First-principles data

When amorphous In59Sn31Al10 oxide is calculated with r2SCAN with HSE06's shift (remark: a learned potential made the glass), the refractive index at 633 nm is 2.066.
We ran r2SCAN with HSE06's shift on amorphous indium tin oxide (Sn/(In+Sn) = 0.18) (remark: a learned potential made the glass) and found that its refractive index at 633 nm is 2.130.
When amorphous Sn38Ga31Zn23In8 oxide is calculated with r2SCAN with HSE06's shift (remark: a learned potential made the glass), the refractive index at 633 nm is 2.024.
When amorphous Zn72In28 oxide is calculated with r2SCAN with HSE06's shift (remark: a learned potential made the glass), the refractive index at 633 nm is 2.167.
When amorphous N29H27C23Si21 at 2.923 g/cm³ is calculated with r2SCAN with HSE06's shift (remark: a learned potential made the glass; this method failed a lab check: refractive index), the refractive index at 633 nm is 2.237.
We ran r2SCAN with HSE06's shift on amorphous ZnMgOx (Zn:Mg = 79:21) (remark: a learned potential made the glass) and found that its refractive index at 633 nm is 1.991.
When amorphous SiCNH (atomic ratio Si:C:N:H = 70:13:5:12, density 2.350 g/cm³) is calculated with r2SCAN with HSE06's shift (remark: a learned potential made the glass; this method failed a lab check: refractive index), the refractive index at 633 nm is 3.559.
We ran r2SCAN with HSE06's shift on amorphous SiH (atomic ratio Si:H = 61:39, density 1.882 g/cm³) (remark: a learned potential made the glass; this method failed a lab check: refractive index) and found that its refractive index at 633 nm is 3.299.